Computed values

[HSE06] CaZrO3 (10-14) surface in R-3c, No. 167, terminated by O over CaZrO, from the bulk band edges: VBM depth below vacuum = 7.14 eV
[HSE06] ScIn(AsO4)2 in I-4m2, (100) surface, ending in 2 O over ScInAs2O4, from the bulk band edges: VBM depth below vacuum = 9.31 eV
[HSE06] Bi6GeTe10 (0001) surface in R-3m, No. 166, terminated by Te over Bi, Te, Bi, Te, Te, Bi, Te and Ge, from the bulk band edges: VBM depth below vacuum = 5.24 eV
[r2SCAN+rVV10] C8H4ClN2OTl in P21/c, (011) surface, ending in N (out of ON) over half a plane of C, TlCl, O, O (out of ON) and C, from the bulk band edges: VBM depth below vacuum = 5.19 eV
[r2SCAN] weberite-type Y3TaO7 (110) surface in C222_1, No. 20, terminated by O over 2 O, from the bulk band edges: VBM depth below vacuum = 6.33 eV
[HSE06] K2Co(CO3)2·4H2O (10-2) surface in P2_1/c, No. 14, terminated by H over K, from the bulk band edges: VBM depth below vacuum = 5.47 eV
[r2SCAN] Cu2InGaO4 (10-11) surface in P-3m1, No. 164, terminated by a half layer of In over O, from the bulk band edges: VBM depth below vacuum = 5.01 eV
[HSE06] SmTiO3Cl (010) surface in C2/m, No. 12, terminated by SmTiO3Cl over SmTiO3Cl, from the bulk band edges (remark: 4f levels left out): VBM depth below vacuum = 7.63 eV
[HSE06] Cd4Te3S (010) surface in Pmn2_1, No. 31, terminated by Cd2Te2 over CdS, from the bulk band edges: VBM depth below vacuum = 5.94 eV
[HSE06] rock-salt AgCl (100) surface, terminated by AgCl over AgCl, from the bulk band edges: VBM depth below vacuum = 6.36 eV; vs observed: AgCl (Fm-3m): ionisation energy 6 eV (photoemission threshold)
[r2SCAN+U] K6Co2O5 (110) surface in P4_2/mnm, No. 136, terminated by K over CoO2, from the bulk band edges (remark: The ionisation energy lies outside the usual range, so it may be wrong): VBM depth below vacuum = 1.67 eV
[r2SCAN] rutile-type PdF2 (102) surface, terminated by F over Pd, from the bulk band edges: VBM depth below vacuum = 6.79 eV
[r2SCAN+U] ilmenite-type MnGeO3 in R-3, (0001) surface, ending in Mn over 3 O, from the bulk band edges: VBM depth below vacuum = 4.46 eV
[HSE06] Gd3NbO7 in Cmcm, (011) surface, ending in O over 2 O, from the bulk band edges: VBM depth below vacuum = 6.99 eV
[HSE06] In2GeTe (110) surface in I-42d, No. 122, terminated by In over GeTe, from the bulk band edges: VBM depth below vacuum = 4.91 eV
[HSE06] BaSc2Si3O10 in P21/m, (130) surface, ending in O over O and O, from the bulk band edges: VBM depth below vacuum = 8.38 eV
[HSE06] Zn4P6N12Se (100) surface in I-43m, No. 217, terminated by 2 N over P4Se, from the bulk band edges: VBM depth below vacuum = 8.35 eV
[r2SCAN] Sr2Ag2NiO2Se2 (103) surface in I4/mmm, No. 139, terminated by NiO over SrAg, from the bulk band edges: VBM depth below vacuum = 4.47 eV
[HSE06] Cu2GaAlSe4 (103) surface in I-42m, No. 121, terminated by a half layer of Cu over Se and Al, from the bulk band edges: VBM depth below vacuum = 5.58 eV
[HSE06] La7GdO12 (101) surface in I2_12_12_1, No. 24, terminated by LaO2 over La3O3, from the bulk band edges: VBM depth below vacuum = 5.11 eV
[r2SCAN] Ca6HfO8 (100) surface in Fm-3m, No. 225, terminated by Ca2HfO4 over O, from the bulk band edges: VBM depth below vacuum = 5.10 eV
[HSE06] Sr2SnSbAs in P21/m, (10-1) surface, ending in As over Sr, from the bulk band edges: VBM depth below vacuum = 3.74 eV
[HSE06] double perovskite Sr2CaMoO6 (10-1) surface, terminated by O over O and O, from the bulk band edges: VBM depth below vacuum = 7.06 eV
[r2SCAN] RhBO3 in R-3c, (0001) surface, ending in half a plane of Rh over BO3, from the bulk band edges: VBM depth below vacuum = 5.83 eV
[r2SCAN] Ba5Si2N6 in P212121, (010) surface, ending in Ba over Ba, N and N, from the bulk band edges (remark: The ionisation energy lies outside the usual range, so it may be wrong): VBM depth below vacuum = 1.50 eV
[HSE06] LiSCN (100) surface in Pnma, No. 62, terminated by S over C, from the bulk band edges: VBM depth below vacuum = 6.49 eV
[HSE06] NH4BePO4 (010) surface in Pna2_1, No. 33, terminated by H over O, H and N, from the bulk band edges: VBM depth below vacuum = 7.57 eV
[HSE06] GdScO3 (001) surface in Pnma, No. 62, terminated by 2 O over O, from the bulk band edges: VBM depth below vacuum = 6.65 eV
[r2SCAN+rVV10] Ag3VSe3S (02-21) surface in R3m, No. 160, terminated by V over S, from the bulk band edges: VBM depth below vacuum = 4.91 eV
[r2SCAN+U] Ca2MnHfO6 in P21/c, (10-1) surface, ending in O over O and O, from the bulk band edges: VBM depth below vacuum = 6.55 eV
[r2SCAN+rVV10] chalcopyrite CdGeAs2 in I-42d, (101) surface, ending in half a plane of As over Cd, from the bulk band edges: VBM depth below vacuum = 4.60 eV
[r2SCAN] K2SrCu(NO2)6 (100) surface in Fmmm, No. 69, terminated by a half layer of K2O4 over N, from the bulk band edges: VBM depth below vacuum = 4.91 eV